Simulation summary

* SnCl2 + SiCl2 → Sn(SiCl3)Cl (insertion, gas phase): ωB97X-D3(BJ) Sn-Cl distance (reacting bond in the first reactant) 2.35 Å, Sn-Cl Mayer bond order (reacting bond in the first reactant) 1.01, Hirshfeld charge on the Sn in the first reactant 0.49 e